Calculated properties

Formula & Symmetry & Functional & Result \\
\hline
PdAg₂ & I4/mmm & r2SCAN meta-GGA & ρλ figure of merit along the worst transport axis 11.3 ×10⁻¹⁶ Ω m² \\
Zr₂AlSi & Amm2 & r2SCAN meta-GGA & ρλ figure of merit along the worst transport axis 23.7 ×10⁻¹⁶ Ω m² \\
NbNiRh & Amm2 & r2SCAN meta-GGA & ρλ figure of merit along the worst transport axis 34.2 ×10⁻¹⁶ Ω m² \\
Bi2MnF11 & C2/c & r²SCAN+U & ρλ figure of merit along the worst transport axis 95.4 ×10⁻¹⁶ Ω m²; transport spin polarization 0.0 % \\
Ir₂TiSn & I4/mmm & r2SCAN meta-GGA & ρλ figure of merit along the worst transport axis 78.3 ×10⁻¹⁶ Ω m² \\
Sc3RuGa3Sn2 & P-62m & r2SCAN meta-GGA & ρλ figure of merit along the worst transport axis 57.3 ×10⁻¹⁶ Ω m² \\
MnAu2Zn3 & Cmmm & r2SCAN meta-GGA & ρλ figure of merit along the worst transport axis 19.2 ×10⁻¹⁶ Ω m² \\
Ca₂Zn₅In & Cmcm & r2SCAN meta-GGA & ρλ figure of merit along the worst transport axis 27.0 ×10⁻¹⁶ Ω m² \\
MnNi₈ & I4/mmm & r2SCAN meta-GGA & ρλ figure of merit along the worst transport axis 8.56 ×10⁻¹⁶ Ω m²; transport spin polarization 69 % \\
Sr₃CaPt & C2/c & r²SCAN+rVV10 & ρλ figure of merit along the worst transport axis 46.0 ×10⁻¹⁶ Ω m² \\
HfPdPt₂ & P4/mmm & r2SCAN meta-GGA & ρλ figure of merit along the worst transport axis 67.7 ×10⁻¹⁶ Ω m² \\
VCo₂Pt₆ & C2/m & r2SCAN meta-GGA & ρλ figure of merit along the worst transport axis 15.9 ×10⁻¹⁶ Ω m²; transport spin polarization 4 % \\
ScRuAs & P6̄2m & r2SCAN meta-GGA & ρλ figure of merit along the worst transport axis 101 ×10⁻¹⁶ Ω m² \\
V₁₂PdPt₃ & Pmmm & r2SCAN meta-GGA & ρλ figure of merit along the worst transport axis 20.1 ×10⁻¹⁶ Ω m² \\
Sr₃Pd₄Al₂ & C2/m & r2SCAN meta-GGA & ρλ figure of merit along the worst transport axis 41.0 ×10⁻¹⁶ Ω m² \\
Bi4Se2S & R-3m & r²SCAN+rVV10 & ρλ figure of merit along the worst transport axis 429 ×10⁻¹⁶ Ω m² \\
CaLaAuSi₃ & Fmmm & r2SCAN meta-GGA & ρλ figure of merit along the worst transport axis 31.6 ×10⁻¹⁶ Ω m² \\
Sc₂InSb & I4̄m2 & r2SCAN meta-GGA & ρλ figure of merit along the worst transport axis 32.8 ×10⁻¹⁶ Ω m² \\
Ti₃V₂Ga₆ & Pmmn & r2SCAN meta-GGA & ρλ figure of merit along the worst transport axis 32.4 ×10⁻¹⁶ Ω m² \\
YCo₃Ga₂ & P6/mmm & r2SCAN meta-GGA & ρλ figure of merit along the worst transport axis 34.5 ×10⁻¹⁶ Ω m² \\
CsHgZnF₆ & Imma & r2SCAN meta-GGA & ρλ figure of merit along the worst transport axis 61.9 ×10⁻¹⁶ Ω m²; transport spin polarization -92 % \\
Hf5Ge2Si2 & Cmce & r2SCAN meta-GGA & ρλ figure of merit along the worst transport axis 24.2 ×10⁻¹⁶ Ω m² \\
Fe₃RhIr & Cmcm & r2SCAN meta-GGA & ρλ figure of merit along the worst transport axis 11.8 ×10⁻¹⁶ Ω m²; transport spin polarization 57 % \\
MgZr₂Ta & Pmmm & r2SCAN meta-GGA & ρλ figure of merit along the worst transport axis 18.8 ×10⁻¹⁶ Ω m² \\
La2Au2In3 & C2/m & r2SCAN meta-GGA & ρλ figure of merit along the worst transport axis 21.2 ×10⁻¹⁶ Ω m² \\
Ca₂CdOsO₆ & R3 & r2SCAN meta-GGA & ρλ figure of merit along the worst transport axis 190 ×10⁻¹⁶ Ω m²; transport spin polarization 100 % \\
SrCa₂Au & Pnma & r2SCAN meta-GGA & ρλ figure of merit along the worst transport axis 33.9 ×10⁻¹⁶ Ω m²; transport spin polarization 13 % \\
Ba₃Zn₂In₂ & C2/m & r2SCAN meta-GGA & ρλ figure of merit along the worst transport axis 137 ×10⁻¹⁶ Ω m² \\
SrIrGa2 & Cmcm & r2SCAN meta-GGA & ρλ figure of merit along the worst transport axis 38.1 ×10⁻¹⁶ Ω m² \\
TiPd5Cu2 & Pbam & r2SCAN meta-GGA & ρλ figure of merit along the worst transport axis 31.5 ×10⁻¹⁶ Ω m² \\
SrZr₃N₄ & R3̄m & r2SCAN meta-GGA & ρλ figure of merit along the worst transport axis 25.3 ×10⁻¹⁶ Ω m² \\
Ti5Co & Cmcm & r2SCAN meta-GGA & ρλ figure of merit along the worst transport axis 18.5 ×10⁻¹⁶ Ω m² \\